DFT results

r2SCAN run on rock-salt tantalum monocarbide (space group Fm-3m), diffusion of tantalum-site zirconium via tantalum vacancies, path: the lowest for long-range travel (remark: a rival form or path lies close; not checked against measurements) finished: pressure derivative of the migration barrier, dE_m/dP = 8.2 Å^3, strain derivative of the migration barrier for biaxial strain in the (001) plane (tensile positive), minimum over orientations = -471 meV/%, biaxial strain sensitivity of the activation energy for migration, (001) plane, tension positive, signed maximum over orientations = -190 meV/%, lower limit over orientations of the slope of hopping barrier versus tensile strain, uniaxial loading along [100] = -200 meV/%, upper limit over orientations of the slope of hopping barrier versus tensile strain, uniaxial loading along [100] = 39 meV/%
r2SCAN run on A-type lanthanum(III) oxide, diffusion of lanthanum-site scandium via lanthanum vacancies, path: the lowest for long-range travel within one plane, charge -3 (remark: a rival form or path lies close; not checked against measurements) finished: pressure derivative of the migration barrier, dE_m/dP = 6.2 Å^3, rate of change of the diffusion barrier with equibiaxial tensile strain in the (001) plane = -102 meV/%, lower limit over orientations of the slope of hopping barrier versus tensile strain, uniaxial loading along [100] = -133 meV/%, upper limit over orientations of the slope of hopping barrier versus tensile strain, uniaxial loading along [100] = 186 meV/%
r2SCAN run on zinc-blende GaP (space group F-43m), Au migration by the interstitial mechanism, path: the lowest for long-range travel, charge +1 (remark: a rival form or path lies close; not checked against measurements) finished: pressure derivative of the migration barrier, dE_m/dP = -0.7 Å^3, strain derivative of the migration barrier for biaxial strain in the (001) plane (tensile positive), minimum over orientations = -9 meV/%, biaxial strain sensitivity of the activation energy for migration, (001) plane, tension positive, signed maximum over orientations = 11 meV/%, lower limit over orientations of the slope of hopping barrier versus tensile strain, uniaxial loading along [110] = -61 meV/%, upper limit over orientations of the slope of hopping barrier versus tensile strain, uniaxial loading along [110] = 52 meV/%
PBEsol run on zinc-blende ZnS, Cl_i migration, path: the lowest for long-range travel, charge +1 (remark: a rival form or path lies close; not checked against measurements) finished: pressure derivative of the migration barrier, dE_m/dP = -0.5 Å^3, strain derivative of the migration barrier for biaxial strain in the (001) plane (tensile positive), minimum over orientations = -27 meV/%, biaxial strain sensitivity of the activation energy for migration, (001) plane, tension positive, signed maximum over orientations = 61 meV/%, lower limit over orientations of the slope of hopping barrier versus tensile strain, uniaxial loading along [110] = -14 meV/%, upper limit over orientations of the slope of hopping barrier versus tensile strain, uniaxial loading along [110] = 33 meV/%
PBEsol run on boron nitride (space group F-43m), S_i migration, path: the lowest for long-range travel, charge +2 (remark: a change of spin could lower the barrier; a rival form or path lies close; not checked against measurements) finished: pressure derivative of the migration barrier, dE_m/dP = -0.7 Å^3, strain derivative of the migration barrier for biaxial strain in the (001) plane (tensile positive), minimum over orientations = -174 meV/%, biaxial strain sensitivity of the activation energy for migration, (001) plane, tension positive, signed maximum over orientations = 128 meV/%, lower limit over orientations of the slope of hopping barrier versus tensile strain, uniaxial loading along [110] = -89 meV/%, upper limit over orientations of the slope of hopping barrier versus tensile strain, uniaxial loading along [110] = 91 meV/%
PBEsol run on calcium difluoride (space group Fm-3m), Cu_i migration, path: the lowest for long-range travel, charge +2 (remark: a rival form or path lies close; not checked against measurements) finished: pressure derivative of the migration barrier, dE_m/dP = 11.5 Å^3